At the r2SCAN level, interstitial Mg in AlB2-type ZrB2 in P6/mmm (remark: with one B atom pushed out of its site) shows a voltage on addition of one Mg atom of -5.03 V and a change in cell volume induced by one extra magnesium atom of 25.6 Å³. At the r2SCAN level, interstitial Mg in ScAl3N4 in Cm shows a voltage on addition of one Mg atom of -2.59 V, a change in cell volume induced by one extra magnesium atom of 18.9 Å³ and a difference in total cell magnetic moment (with minus without one interstitial Mg atom) of 0.00 μ_B. At the r2SCAN level, a Mg interstitial (Mg_{i}) in Ni6SiB2 in Immm, orthorhombic shows a voltage on addition of one Mg atom of -1.61 V, a change in cell volume induced by one extra magnesium atom of 20.3 Å³ and a difference in total cell magnetic moment (with minus without one interstitial Mg atom) of 0.00 μ_B. According to r2SCAN, a Mg interstitial (Mg_{i}) in Sr3W2O9 in C2/c, monoclinic (remark: may include the filling of a band) has a voltage on addition of one Mg atom of -0.05 V. At the r2SCAN level, interstitial Mg in Sr6Cu3N5 in P42mc (remark: with one Cu atom pushed out of its site) shows a voltage on addition of one Mg atom of -0.98 V and a change in cell volume induced by one extra magnesium atom of 45.5 Å³. According to r2SCAN, a Mg interstitial (Mg_{i}) in Fe3AlSi2 in P4/mmm, tetragonal (remark: with one Fe atom pushed out of its site) has a voltage on addition of one Mg atom of -2.59 V and a change in cell volume induced by one extra magnesium atom of 37.6 Å³. According to r2SCAN+U, a Mg interstitial (Mg_{i}) in Ba6La2Fe4O15 in Cc, monoclinic has a voltage on addition of one Mg atom of -0.05 V, a change in cell volume induced by one extra magnesium atom of 19.6 Å³ and a difference in total cell magnetic moment (with minus without one interstitial Mg atom) of -2 μ_B. At the r2SCAN+rVV10 level, a Mg interstitial (Mg_{i}) in ordered CdTe0.2Se0.8 in P3m1, trigonal (remark: with one Cd atom pushed out of its site, may include the filling of a band) shows a voltage on addition of one Mg atom of -0.15 V. According to r2SCAN, a Mg interstitial (Mg_{i}) in Co4Ni15Ge in P4/mmm, tetragonal (remark: with one Co atom pushed out of its site) has a voltage on addition of one Mg atom of -1.69 V and a change in cell volume induced by one extra magnesium atom of 22.4 Å³. According to r2SCAN, a Mg interstitial (Mg_{i}) in Pd7In in I4/mmm, tetragonal has a voltage on addition of one Mg atom of -0.68 V, a change in cell volume induced by one extra magnesium atom of 25.1 Å³ and a difference in total cell magnetic moment (with minus without one interstitial Mg atom) of 0.00 μ_B. According to r2SCAN, interstitial Mg in orthorhombic LaInO3 in Pnma has a voltage on addition of one Mg atom of -1.35 V, a change in cell volume induced by one extra magnesium atom of 27.0 Å³ and a difference in total cell magnetic moment (with minus without one interstitial Mg atom) of 0.00 μ_B. At the r2SCAN level, a Mg interstitial (Mg_{i}) in Sr2Fe2OSe2F2 in I4/mmm, tetragonal (remark: with one Fe atom pushed out of its site) shows a voltage on addition of one Mg atom of -0.14 V and a change in cell volume induced by one extra magnesium atom of 26.1 Å³. According to r2SCAN, a Mg interstitial (Mg_{i}) in Fe5Ge in P-3m1, trigonal has a voltage on addition of one Mg atom of -2.35 V, a change in cell volume induced by one extra magnesium atom of 27.6 Å³ and a difference in total cell magnetic moment (with minus without one interstitial Mg atom) of -0.29 μ_B. At the r2SCAN level, interstitial Mg in Lu4Al2O9 in P21/c shows a voltage on addition of one Mg atom of -1.24 V, a change in cell volume induced by one extra magnesium atom of 7.2 Å³ and a difference in total cell magnetic moment (with minus without one interstitial Mg atom) of 0.00 μ_B.